Calculated properties

Crystal & System & Theory & Remark & Ionization energy of occupied level 37, counted from the highest, degenerate levels grouped [eV] & Ionization energy of occupied level 38, counted from the highest, degenerate levels grouped [eV] & Ionization energy of occupied level 39, counted from the highest, degenerate levels grouped [eV] & Ionization energy of occupied level 40, counted from the highest, degenerate levels grouped [eV] \\
\hline
gaseous CuH(dmap) & name: (1-dimethylamino-2-propoxo)hydridocopper & G0W0@ωB97X-D3(BJ)//ωB97X-D3(BJ) & not checked against measurements & 23.8 & 24.2 & 28.9 & 29.8 \\